DFT results

* alpha-quartz SiO2 in P3221, V substituting for Si, 1 in 9: r2SCAN total spin moment ms of the cell 1 μB, largest single-site spin moment (m_max) 0.791 μB
* Ba3ScTa2O9 in P-3m1, H substituting for O (next to 2 Ta), 1 in 18: HSE06 density of states within about 0.4 eV of the Fermi energy 0.239 states/eV per atom
* orthorhombic Ca2HfZr3Ir4 in #21: WC density of states within about 0.4 eV of the Fermi energy 0.649 states/eV per atom
* orthorhombic BaCaSn2O6 in #31, N incorporated on the O sublattice (site 1 of 4), 1 of 24 replaced: PBEsol total spin moment ms of the cell 1 μB, largest single-site spin moment (m_max) 0.669 μB
* HfTa2SnSe8 in P2/m, sheet, 1 layer: LDA (remark: doubtful: it includes the strain energy of another functional's geometry) ΔHf -0.73 eV/atom
* Cd2ZnSe3 in P3m1: Stillinger-Weber (force field) cell volume per atom 25.9 Å³/atom
* orthorhombic MoWCo4Ni2 in #65: SevenNet-0 (machine-learned potential) arithmetic mean of the Voigt and Reuss shear moduli 66.62 GPa, isotropic Young's modulus in the Voigt–Reuss–Hill (VRH) scheme 182.9 GPa, highest Γ-point phonon frequency of the simulation cell 258.0 1/cm, enthalpy of mixing ΔH_mix from the I4/mmm end members WCo2Ni and MoCo2Ni -1.372 meV/atom, VRH Poisson's ratio 0.373, longitudinal wave speed cL in a polycrystal 5.446 km/s
* tetragonal SmMnSi in #129: PBEsol density of states within about 0.2 eV of the Fermi energy 3.452 states/eV per atom, spin polarisation of the electronic states near the Fermi level 69.51 %, largest single-site spin moment (m_max) 5.596 μB